Simulation summary

orthorhombic BeZn₇Te₈ (beryllium zinc telluride) (Amm2), indium atom occupying a zinc lattice site (site 1 of 4), on 1 of 14 sublattice sites / r2SCAN / substitution energy: 1.46 eV
rhombohedral intermetallic BaRhPd₂Ga₄ (R-3m), (11-20) face, 6.4 Å thick film / HSE06 (remark: doubtful: it includes the strain energy of another functional's geometry) / surface energy: 0.91 J/m²
trigonal Mg₃CuAl₃Ge₂ (magnesium copper aluminum germanide) (P31m), nickel atom occupying a germanium lattice site, on 1 of 6 sublattice sites / r2SCAN / lattice constant a: 6.669 Å / lattice constant c: 3.954 Å / mean distance from the doped site to its 9 nearest neighbours: 2.639 Å / change in volume per atom: -1.787 %
rhombohedral SnGe₁₁ (tin germanide) (R3), antimony atom occupying a tin lattice site, on 1 of 4 sublattice sites / HSE06 (remark: doubtful) / substitution energy: 0.65 eV
Sr3SiO5 (P4/ncc), Ga substituting for Si, 1 in 4 / HSE06 / net spin moment of the cell: 1 μB
tetragonal intermetallic FePt₂Ni (P4/mmm), tungsten atom occupying a nickel lattice site, on 1 of 8 sublattice sites / r2SCAN / lattice constant a: 3.848 Å / lattice constant c: 3.693 Å / mean distance from the doped site to its 12 nearest neighbours: 2.708 Å / change in volume per atom: 1.070 %
hexagonal intermetallic YZr₃ (P6₃/mmc), (0001) face, 7.8 Å thick film / r2SCAN / surface energy: 1.58 J/m²
Ta2CrMo2Fe (C2/m) / MS1 (remark: doubtful: it includes the strain energy of another functional's geometry) / energy of mixing from Ta2Cr3Fe and Ta2Mo3Fe in the R-3m structure: 10.92 meV/atom
orthorhombic GeLa₄Te₃ (Cmmm), selenium atom occupying a tellurium lattice site (site 2 of 2), on 1 of 12 sublattice sites / HISS / density of states within about 0.4 eV of the Fermi level: 0.346 states/eV per atom
orthorhombic NiV₂O₆ (nickel vanadium oxide) (Amm2), (010) face, 8.0 Å thick film / HSE06 / computed band gap: 1.85 eV
monoclinic intermetallic Fe₂Co₈Ni₅Pd (Cm) / EAM (force field) / shear modulus (Hill average): 60.41 GPa / Young's modulus (Hill average): 161.7 GPa / highest zone-centre vibration of the computed cell: 315.0 cm⁻¹ / energy of mixing from FeCo4Pd3 and FeCo4Ni3 in the Pm structure: 8.125 meV/atom / Poisson's ratio (Hill average): 0.339 / longitudinal speed of sound in a polycrystal: 5.260 km/s
monoclinic Fr₃Cu₂AgSb₂ (francium copper silver antimonide) (C2/m) / PBEsol / transverse speed of sound in a polycrystal: 0.939 km/s / elastic Debye temperature: 95.86 K
hexagonal intermetallic Sc₂Zn₃Al (P6₃/mmc) / r2SCAN / density of states within about 0.4 eV of the Fermi level: 0.697 states/eV per atom
cubic FeGaMn₂, (110) face, 6.0 Å thick film / r2SCAN / density of states within about 0.2 eV of the Fermi level: 0.668 states/eV per atom / spin polarisation near the Fermi level: -23.81 % / largest spin moment on one atom: 3.702 μB
orthorhombic intermetallic Pd₂Ni (Immm) / PBEsol / lowest optical phonon at the zone centre (negative if imaginary): 137.8 cm⁻¹
hexagonal MoTe₂ (molybdenum telluride) (P-6m2), free-standing 2D crystal, 2-layer-thick film / rVV10 / mean electron mass: 0.62 electron masses
monoclinic Mn₂PdN (manganese palladium nitride) (C2/m) / PBEsol / lattice constant a: 4.847 Å / lattice constant b: 2.804 Å / lattice constant c: 6.676 Å
triclinic AsCdGePSn (P1), sulfur atom occupying an arsenic lattice site, on 1 of 7 sublattice sites / r2SCAN+SOC / density of states within about 0.4 eV of the Fermi level: 0.124 states/eV per atom
orthorhombic intermetallic MgLa₂Co₂ (Immm), (010) face, 8.6 Å thick film / rMS-RPBEl / work function: 3.04 eV
orthorhombic Br₂Li₅N (Immm), (010) face, 12.0 Å thick film / PBEsol / ionization potential: 3.21 eV
hexagonal intermetallic PtAg₅ (P-62m), (10-10) face, 12.8 Å thick film / PBEsol / computed band gap: 0.00 eV
cubic intermetallic RuSn (Pm-3m) / r2SCAN / lattice constant a: 3.207 Å / density: 11.07 g/cm³ / mean distance to the nearest neighbour: 2.777 Å / shortest distance between two atoms: 2.777 Å
monoclinic intermetallic IrCo₄Pt (C2) / BEEF-vdW / net moment: 1.22 μB per atom
Cu2HgSiTeS3 (Cm) / PET-OMAD-S (machine-learned potential) / transverse speed of sound in a polycrystal: 2.087 km/s / elastic Debye temperature: 254.1 K
orthorhombic CNNbZr (Pmm2), selenium atom occupying a nitrogen lattice site (next to 4 Nb and 2 Zr), on 1 of 8 sublattice sites / HSE06 / density of states within about 0.4 eV of the Fermi level: 0.215 states/eV per atom
scheelite-type CaMoO4 (I41/a), Ge substituting for O, 1 in 16 / HSE06 / lattice constant c: 11.59 Å / mean distance from the doped site to its nearest neighbour: 2.009 Å / change in volume per atom: 16.86 %
orthorhombic Ba₂SrTi₃O₉ (barium strontium titanium oxide) (Cmm2), neutral oxygen-site vacancy (site 2 of 4), 30 atoms per supercell / DD-RSH-CAM (remark: doubtful: the moment doesn't fit the electron count, so bands are partly filled on this k-mesh) / computed widest gap near the Fermi level: 2.879 eV / computed gap between filled and empty levels: 0.000 eV / net spin moment of the cell: 1.25 μB / largest spin moment on one atom: 0.155 μB
hexagonal intermetallic Ca₃Sn (P6₃/mmc), (0001) face, 5.6 Å thick film / HSE06 / work function: 3.15 eV
monoclinic O₇P₂Si (P2₁/c) / HSE12s / computed widest gap near the Fermi level: 8.002 eV / computed gap between filled and empty levels: 8.002 eV
orthorhombic AsCuGa₂Se₂ (Cmc2₁) / HSE06 / computed band gap: 0.83 eV
Zr3Mn3Ge2Si, (10-10) film, about 11 Å thick (on the ordered crystal's own axes), with Pb for the outermost Ge / r2SCAN / computed band gap: 0.00 eV
tetragonal intermetallic Mg₅LaY₂ (I4/mmm), (100) face, 7.9 Å thick film / PBEsol / surface energy: 0.98 J/m²